Calculated properties

[r2SCAN+rVV10] NF3 on mono-H-terminated Si(100)-(2×1), both dimer atoms carrying one H each, molecularly adsorbed at 0.85 per nm² (remark: at best metastable, as a reacted form is lower in r2SCAN+rVV10): min. nonbonded d(F···Si), F in adsorbate, Si in surface = 3.44 Å, largest F-N bond length change, adsorbed minus free molecule = 0.010 Å